| formula | symmetry | case | functional | remark | electron affinity [eV] |
|---|---|---|---|---|---|
| hexagonal MoSeTe | P6₃mc | free-standing 2D crystal, 1 layer | LDA | doubtful | 4.43 |
| orthorhombic BaBi₂CaZn | Cmc2₁ | (100) surface plane, 7.1 Å film | PBEsol | - | 3.31 |